Simulation summary

According to SCC-DFTB (tight binding), Ag in C2/m has a calculated VBM–CBM gap of 0.00 eV. In the lab, Ag (phase not stated) shows a band gap of 0 eV (a metal, no gap).
According to DFT-PBEsol, Zn3InAlO6 in R3m (-1% uniaxial strain along [0001]) has a V/N of 11.4 Å^3/atom.
At the DFT-r2SCAN level, Hf1 S2 Se2 Zr1 in Cm (+2.25% [001] uniaxial strain, lateral dimensions fixed) shows a calculated VBM–CBM gap of 0.81 eV.
According to DFT-PBEsol, ordered AlP0.5As0.5 in P3m1 ([0001] axis strained uniaxially by -1%) has a V/N of 21.5 Å^3/atom.